Simulation summary

* YPm$_{2}$Si$_{2}$ (space group No. 127), (310)-oriented surface: r2SCAN surface energy 1.23 J/m²
* Sn$_{2}$Zn$_{2}$As$_{3}$N (space group No. 5), (001)-oriented surface: r2SCAN surface energy 0.61 J/m²
* Cu$_{2}$YGe$_{2}$ (space group No. 139), (104)-oriented surface: r2SCAN surface energy 1.17 J/m²
* FeMo$_{3}$Ta$_{4}$ (space group No. 47), (010)-oriented surface: r2SCAN surface energy 2.85 J/m²
* V$_{2}$Ti$_{3}$Ge$_{3}$ (space group No. 193), (10$\bar{1}$2)-oriented surface: r2SCAN surface energy 2.03 J/m²
* TbAl2Ge2 (10-11) surface (space group P-3m1): r2SCAN surface energy 0.78 J/m²
* La3YO6 (space group R-3), (12-32) surface: r2SCAN surface energy 1.08 J/m²
* Mg$_{3}$Y$_{4}$O$_{9}$ (space group No. 155), (02$\bar{2}$7)-oriented surface: r2SCAN surface energy 1.13 J/m²
* Li2AlF5 (space group Cmcm), (010) surface: r2SCAN surface energy 0.41 J/m²
* Fe$_{4}$YSi$_{2}$ (space group No. 58), (110)-oriented surface: r2SCAN surface energy 1.87 J/m²
* Hg$_{6}$BaK (space group No. 38), (010)-oriented surface: r2SCAN surface energy 0.37 J/m²
* Cu$_{6}$CaGe$_{2}$ (space group No. 123), (113)-oriented surface: r2SCAN surface energy 1.24 J/m²
* TaY$_{4}$N$_{5}$ (space group No. 79), (001)-oriented surface: r2SCAN surface energy 1.12 J/m²
* V (space group Im-3m), (211) surface: r2SCAN surface energy 2.97 J/m² [observed: V (bcc, Im-3m): mean surface energy 2.5 J/m²]
* Ga$_{6}$Fe$_{6}$Zr (space group No. 71), (011)-oriented surface: r2SCAN surface energy 1.92 J/m²
* Al$_{2}$Ta$_{3}$C (space group No. 213), (221)-oriented surface: r2SCAN surface energy 2.55 J/m²
* CaIn2P2 (space group P63/mmc), (20-21) surface: r2SCAN+rVV10 (remark: may be polar) surface energy 0.98 J/m²
* FeCr$_{3}$As$_{4}$ (space group No. 10), (011)-oriented surface: r2SCAN surface energy 1.21 J/m²
* La2Pd4Ge3As (space group P4mm), (001) surface: r2SCAN surface energy 1.09 J/m²
* pyrochlore-type Zr$_{2}$La$_{2}$O$_{7}$, (111)-oriented surface: r2SCAN (remark: may be polar) surface energy 1.49 J/m²
* InCu$_{6}$Ge (space group No. 25), (021)-oriented surface: r2SCAN+rVV10 surface energy 1.32 J/m²
* Al$_{2}$Nb$_{5}$C$_{3}$ (space group No. 166), (01$\bar{1}$2)-oriented surface: r2SCAN surface energy 2.14 J/m²